Calculated properties

unpassivated silicon (100) in the p(2×2) tilted-dimer structure, C atom (bonded to 2 H and 2 C) of intact adsorbed EtCOOH, at a coverage of 0.85/nm² by PBEsol ΔSCF on r²SCAN+rVV10 geometries (remark: not checked against measurements) => core-level C 1s binding-energy shift (relative to C bonded to 2 H and 2 C in gaseous EtCOOH) -1.94 eV
methylated silica glass (SiCOH) with three Si atoms per methyl group (simulation cell Si30C10O55H30), reaction Si-CH3 + HCl → Si-Cl + CH4 of one molecule with one Si-CH3 bond, one bond selected for low E_TS, r = 1.84 Å, θ(Si–C–X) = 110°/111°/112°, nearest neighbors of attacked Si: 3 O and 1 C, of leaving C: 3 H and 1 Si by PBE0-D3(BJ) on r²SCAN+rVV10 geometries (remark: barely checked against measurements; the glass is a bond-switching model; probably about 0.2 eV too low, to judge by coupled cluster on molecules) => relative TS energy ΔE_TS (w.r.t. the gas-phase reactant and guest-free glass) 1.67 eV, E_act with respect to the molecule's most favorable state next to the bond 2.08 eV
amorphous Al2O3 on β-Ga2O3(-201), O atom (bonded to 1 Al at 1.81 Å and 3 Ga at 2.02 to 2.12 Å; 1.3 Å into the β-Ga2O3 from the interface) in a stack by HSE06 ΔSCF (remark: atoms' shifts narrowly missed their lab check; one small model of the interface; the glass has partly ordered) => O 1s photoemission peak shift on the binding-energy scale, measured from the mean position inside the β-Ga2O3 0.13 eV
monoclinic HfO2, substitutional Mg on the Hf site complexed with substitutional N on the O site, charge +2, spin 1/2, on the O site with 3 Hf at a mean 2.08 Å, about C1 symmetry, nucleus: Mg with 4 O at 1.93 to 2.02 Å and 1 N at 2.03 Å, part of the defect, 2.03 Å from the atom with the most spin by PBEsol on HSE06 geometries => C_Q(²⁵Mg) 12.4 MHz, spin density integrated over the atom's Voronoi cell 0.024 electrons
the gas-phase dissociation WH2F4⁺ (rearranged) → WHF4⁺ + H by ωB97M-V//ωB97X-D3(BJ) (remark: not checked against measurements) => dissociation energy (T = 0 K) 2.30 eV
InGaZnO4 in the amorphous phase, O atom (neighbours Ga at 1.91 Å (which has 5 O), Zn at 2.11 Å (4 O), In at 2.12 Å (6 O), In at 2.44 Å (6 O)), melt-quench model no. 7, without defects, 1 eV smearing, energy calibration from the experimental ZnO peak position by r²SCAN with a full core hole (remark: not checked against measurements; a learned potential made the glass) => O K-edge XAS peak cross-section (1st of 3 peaks) 1.05 Mb, σ_peak (O K-edge, 2nd of 3 peaks) 1.00 Mb, O K-edge absorption cross section at the 3rd of 3 peaks 0.26 Mb
Pt(111) with 3.7 Cl per nm² on its terrace, etch step *PtCl + *Cl → PtCl2(g) (the Pt is an adatom, and takes Cl from the terrace), 1.07 nm² cell by r²SCAN+rVV10 (remark: its electronic state is in doubt; the saddle may be that of another motion) => Bader charge of the reacting Cl atom at the transition state -0.37 e
[Hf(H2O)8]⁴⁺(aq), singlet, square-antiprismatic coordination by ωB97M-V/SMD//B3LYP-D4 with no outer waters => IAO charge on Hf 1.90 e, average intrinsic atomic orbital (IAO) charge per coordinated water molecule 0.26 e, charge of the most positive hydrogen atom in the intrinsic atomic orbital basis 0.459 e
gas-phase dissociative electron attachment e⁻ + SH(OMe) → S(OMe)⁻ + H by PBE0-D3(BJ)//ωB97X-D3(BJ) (remark: not checked against measurements) => 0 K thermochemical limit for the reaction 1.58 eV
clean (111) surface of iridium, surface Ir atom (bonded to H and 9 Ir, and to 2 B of the adsorbate; 0.2 Å above the adsorbate-free surface's top heavy atom) beside reacted B2H6 (split into B2H3 (on Ir) and 3 × H (on Ir)), at a coverage of 0.98/nm² by PBEsol ΔSCF on r²SCAN+rVV10 geometries (remark: its lab check passed, but had no case like this; other products may be lower) => binding energy of the Ir 4f7/2 photoemission line (zero at the Fermi level, calibrated using one measured line) 60.76 eV, iridium 4f7/2 core-electron binding energy shift (ΔCEBE) from the same level in the substrate -0.05 eV
2H-MoS2 (space group P63/mmc), interstitial B by G₀W₀@r²SCAN + r²SCAN+rVV10 relaxation energies (remark: a lower state may be missing; a charge may not be stable; not converged with the cell's size; not checked against measurements) => (3+/2+) CTL above the VBM -0.06 eV, (2+/+) CTL above the VBM -0.08 eV
sodium–zinc neutral-atom pair in isolation, b = 0 trajectory on the lowest electronic state found, as a function of relative translational energy by scalar-relativistic r²SCAN (remark: not checked against measurements) => apsis of the collision at 1000 eV 0.4325 Å, apsis of the collision at 3000 eV 0.2851 Å
HfAg (space group P4/nmm), relaxed using the r2SCAN functional by r2SCAN meta-GGA => mean Fermi velocity v_F 5.46 ×10⁵ m/s
4H-SiC (space group P63mc), B on C's site, in its lowest form at each charge by HSE06 hybrid DFT (remark: a charge isn't stable at this strain; not checked against measurements) => Fermi level above E_V at which the stable charge state changes between +1 and 0, with +2% biaxial strain in the (001) plane -0.042 eV
the gas-phase reaction YCp2(NiPr2) → YCp2 + NiPr2 by a collision-limit estimate on r²SCAN-D4//PBE0-D3(BJ) (remark: not checked against measurements) => log10 of the upper limit to the high-pressure-limit rate constant (s⁻¹) at 200 °C -15.7, log10 of the upper limit to the high-pressure-limit rate constant (s⁻¹) at 300 °C -9.3, log10 of the upper limit to the high-pressure-limit rate constant (s⁻¹) at 400 °C -4.9
pristine RuAl (110) facet, C atom (in C2H6N; bonded to 3 H and N) of reacted Sn(NMe2)4 (split into C6H18N3Sn (on Al and Ru) and C2H6N (on Al and Ru)), at a coverage of 1.00/nm² by r²SCAN on r²SCAN+rVV10 geometries (remark: other products may be lower) => net Bader charge of the carbon atom in the ground state 0.33 e, atoms-in-molecules (AIM) charge on C with the core vacancy present and its charge counted -0.77 e, adsorbate Bader electron gain in the core-hole state (overstates charge transfer) 0.58
a-InGaZnO (In:Ga:Zn = 1:1:2), Zn atom (bonded to 4 O; 3.56 Å from the defect) at an O vacancy (charge 0; the missing O was bonded to 1 Ga and 3 Zn; nearest metals Ga at 1.4 Å, Zn at 1.7 Å, Zn at 2.0 Å, Zn at 2.2 Å and In at 2.9 Å) by LAK on r²SCAN geometries (remark: such values missed their lab check; a learned potential made the glass) => nuclear quadrupole coupling constant C_Q of ⁶⁷Zn 11.9 MHz
LuIrSi (space group Pnma), r²SCAN geometry, b < a < c setting by PBEsol + Boltzmann transport with a constant relaxation time (remark: the same calculation in r2SCAN missed its lab check on Hall coefficients for a constant mean free path; the mean Hall coefficient's sign depends on the scattering that is assumed) => low-field Hall coefficient R_0 for H ∥ a at T = 295 K 3.59 ×10⁻¹⁰ m³/C, low-field ordinary Hall constant at 295 K for a field applied along the b direction (positive if hole-like) 1.03 ×10⁻¹⁰ m³/C, low-field ordinary Hall coefficient R_H at 295 K for B ∥ c -3.31 ×10⁻¹⁰ m³/C, direction-averaged initial slope dρ_H/dB of the ordinary Hall resistivity at 295 K (negative if electron-like) 0.437 ×10⁻¹⁰ m³/C
the reaction HCOOH* → COOH* + H* on Rh(111) precovered with 9.9 CO per nm², 1.01 nm² cell by harmonic transition-state theory on r²SCAN+rVV10//rev-vdW-DF2 (remark: the same calculation in rev-vdW-DF2 missed its lab check on clean surfaces' barriers; the slab's lower magnetic state isn't used) => log10(k_1/s⁻¹), forward step, T = 200 °C 0.8, log10(k_1/s⁻¹), forward step, T = 300 °C 2.7, log10(k_1/s⁻¹), forward step, T = 400 °C 4.1, log₁₀(k_−1/s⁻¹), reverse step, per site with θ = 1 for each reacting adsorbate, T = 300 °C 4.6, log10(reaction probability per collision from the gas) at 300 °C, site blocking by the layer ignored -4.4
Co_Al substitution at the Σ3 (111)[1-10] STGB in CsCl-type NiAl, solute coverage 3.52 atoms/nm² by r²SCAN + Landauer transport (remark: this method missed its lab check on pure metals' clean boundaries; what a magnetic solute adds depends strongly on the functional; may not be converged) => change in specific resistance relative to the clean grain boundary 0.328 fΩ m², areal resistance 1.03 fΩ m², R̄ 52.6 %, Landauer G/A 0.5119 ×10¹⁵ S/m²
bare Ru(0001), reaction Ru(dmbd)(CO)3 → C9H9O3Ru* + H* (by C-H scission; Ru(dmbd)(CO)3 = tricarbonyl(2,3-dimethylbutadiene)ruthenium) at a full inhibitor layer of aniline (bound by aniline → C6H6N* + ½ H2; 1.9 per nm²), 1.57 nm² cell, gas at 10 Pa by transition-state theory on rev-vdW-DF2//r²SCAN+rVV10 (remark: not checked against measurements; an unconfirmed saddle; other bonds change too; with estimated vibrations) => log10 of the reverse rate constant in s⁻¹ at 250 °C 8.2, log10 of the reactive uptake coefficient at 250 °C 0.0
a-InGaZnO (In:Ga:Zn = 5:1:6), In atom (bonded to 6 O; 3.72 Å from the defect) at an O vacancy holding one H (charge -1; as H on metal; the missing O was bonded to 4 In; nearest metals In at 1.7 Å, In at 2.2 Å, In at 2.3 Å, In at 2.6 Å and In at 3.7 Å) by HSE06 on r²SCAN geometries (remark: such values missed their lab check, which had only other elements; a learned potential made the glass; it may ionize in a larger cell; metals trap two of the electrons, and in HSE06 such forms are almost never as stable as charge +1; the sign means little, as η is near 1) => ¹¹⁵In nuclear quadrupole coupling constant (C_Q) -190 MHz
La6Pd13Zn4 (space group Im-3m), relaxed using the r2SCAN functional by HSE06 + Boltzmann transport with a constant mean free path (remark: the same calculation in r2SCAN missed its lab check) => ordinary Hall effect (OHE) coefficient at 295 K (weak field, negative for electrons) 1.78 ×10⁻¹⁰ m³/C
monoclinic ZrO2 (space group P21/c), interstitial N, charge -2, spin 1/2, about C1 symmetry, nucleus: N with 3 Zr at 2.12 to 2.18 Å and 2 O at 2.20 to 2.42 Å, part of the defect and with the most spin by DD-PBE0 on HSE06 geometries (remark: this charge is never the stable one) => ¹⁴N Fermi contact hyperfine constant 18.8 MHz, ¹⁴N anisotropic hyperfine constant b (A∥ = a + 2b) 34.2 MHz, ¹⁴N quadrupole coupling constant e²qQ/h 4.97 MHz, spin density integrated over the atom's Voronoi cell 0.738 electrons